Calculated properties

- Cu8Zn (space group I4/mmm): r2SCAN meta-GGA g(E$_{F}$) 0.28 per eV per atom
- AlCu$_{2}$Ni$_{5}$ (space group I4/mmm): r2SCAN meta-GGA R(450 nm) 62 %, R(550 nm) 67 %, R(633 nm) 68 %, R(650 nm) 69 %
- BiAu$_{5}$Ca$_{6}$ (space group Cmmm): r2SCAN meta-GGA shear elastic modulus 23.6 GPa, Young's modulus 61.3 GPa, ν 0.30, crystallographic density D$_{x}$ 8.04 g/cc, bulk modulus 51.4 GPa, A$_{U}$ 0.09
- Ga$_{2}$Pt$_{2}$MgSr (space group P-3m1): r2SCAN meta-GGA imaginary part of the interband dielectric function at 3 eV 10, imaginary part of the interband dielectric function at 5 eV 5.2
- Y2AuGe (space group Amm2): r2SCAN meta-GGA shear elastic modulus 49.4 GPa, Young's modulus 125 GPa, ν 0.26, crystallographic density D$_{x}$ 7.82 g/cc, bulk modulus 86.9 GPa, A$_{U}$ 0.40
- CeTlK$_{2}$Br$_{6}$ (space group P2$_{1}$/c): r2SCAN+U formation energy from the elements -1.90 eV per atom
- Cr3Si-type V$_{3}$Ge: r2SCAN meta-GGA V 3d electron count per atom (filled states) 4.0, V 3d-band center vs. E$_{F}$ (occupied states) -1.49 eV, Ge 4s electron count per atom (filled states) 1.3, Ge 4s-band center vs. E$_{F}$ (occupied states) -9.60 eV, Ge 4p electron count per atom (filled states) 3.3, Ge 4p-band center vs. E$_{F}$ (occupied states) -3.61 eV
- Re$_{2}$TlCsO$_{8}$ (space group P-3m1): r2SCAN+rVV10 shifted to the HSE06 gap refractive index extrapolated to infinite wavelength 1.77, ion-clamped dielectric constant 3.13, RI at 589 nm 1.81, long-wavelength birefringence 0.009, birefringence Δn at 589 nm 0.014, reciprocal dispersive power 25
- Bi$_{4}$Zn$_{2}$CaSr (space group I4mm): r2SCAN+rVV10 shear elastic modulus 20.6 GPa, Young's modulus 52.9 GPa, ν 0.28, crystallographic density D$_{x}$ 8.05 g/cc, bulk modulus 37.5 GPa, A$_{U}$ 0.86
- WCs$_{6}$P$_{4}$ (space group P6$_{3}$mc): r2SCAN+SOC SOC-induced valence-band spin splitting 0.00 meV, conduction-band spin splitting 0.00 meV
- Ca12Bi4N3S (space group Im-3m): r2SCAN+rVV10 imaginary part of the interband dielectric function at 3 eV 9.6, imaginary part of the interband dielectric function at 5 eV 6.9
- NiAg$_{2}$Ba$_{2}$O$_{2}$Se$_{2}$ (space group I4/mmm): r2SCAN meta-GGA density of states effective mass for electrons 0.85 m_e, N$_{c}$ at 300 K 2e+19 per cm³, gap to the next-higher conduction band in the same spin channel 1.18 eV, effective mass (holes) 0.83 m_e, m$_{h}$* (DOS) 1.6 m_e, N$_{v}$ at 300 K 5e+19 per cm³
- GaAgGe$_{2}$Se$_{6}$ (space group Cc): r2SCAN+rVV10 formation energy from the elements -0.38 eV per atom
- NaMgUBr6 (space group P-31c, no. 163): HSE06 hybrid DFT maximum absolute site-projected moment within U spheres 2.79 μB
- olivine-type GdNaGeO$_{4}$: r2SCAN meta-GGA volume 14.2 Å3/atom
- CsMgAlH6 (space group Imma): r2SCAN meta-GGA volume 12.7 Å3/atom